| Compound | Space group | Case | Theory | Remark | Result |
|---|---|---|---|---|---|
| SnMnS2 | C2/m | - | PBEsol | - | total magnetic moment per atom 0.00 μB/atom |
| AlAgSeS | I212121 | - | r2SCAN | - | V/N 22.8 A^3/atom |
| In2GaN3 | Imm2 | - | PET-OMAD-S (machine-learned potential) | without LO-TO splitting | highest phonon wavenumber at q = 0 (without LO–TO splitting) 608 cm-1 |
| Mo2Fe | P-3m1 | P-3m1 order with 67% unlike pairs | PBEsol | - | density of states within about 0.4 eV of the Fermi energy 0.958 states/eV per atom; spin polarisation of the electronic states near the Fermi level 24.13 %; largest on-site spin moment 1.916 Bohr magnetons; energy relative to the P-3m1 ordering with 50% unlike pairs 14.25 meV atom⁻¹ |
| ordered W0.5Mo0.5Se2 | P-6m2 | -1% biaxial strain in the (0001) plane | GFN1-xTB (tight binding) | doubtful: it relaxed to a cell whose proportions differ from the given one's by over 8% | lowest zone-center optical phonon frequency (negative if imaginary) 21.32 cm-1 |
| ordered Ge0.5Sn0.5O2 | Cmmm | - | SevenNet-0+D3(BJ) (machine-learned potential) | without LO-TO splitting | highest phonon wavenumber at q = 0 (without LO–TO splitting) 776 cm-1 |
| Ni2Sr3O5 | Immm | -2.4% biaxial strain in the (100) plane | PBE+U | doubtful | density of states within about 0.2 eV of the Fermi energy 0.230 states/eV per atom; spin polarisation of the electronic states near the Fermi level 13.07 % |
| BaClI | F-43m | - | PBE | - | calculated energy band gap 4.49 eV |